DFT results

## yttrium silver selenide (Y2AgSe) in R-3m, #166
r2SCAN+rVV10 results
imaginary part of the interband dielectric function at 0.5 eV: 53
imaginary part of the interband dielectric function at 0.75 eV: 43
imaginary part of the interband dielectric function at 1 eV: 27
imaginary part of the interband dielectric function at 1.25 eV: 13
imaginary part of the interband dielectric function at 1.5 eV: 5.8
imaginary part of the interband dielectric function at 2 eV: 6.1